When ordered MgCl1.5Br0.5 (P-6m2) is calculated with PBEsol, the theoretical Eg (direct) is 2.850 eV.
When a two-dimensional structure of PbSb2Te4 (R-3m) (2L) is calculated with HSE06, the theoretical Eg (direct) is 0.645 eV.